Compound	Symmetry	System	Theory	Longest distance from Sb to its first shell of neighbours [Å]	Strain normal to the (001) plane [%]
SbNbO4	Cmc21	+0.8% biaxial strain in the (001) plane	DFT-HSE06	2.177	-0.797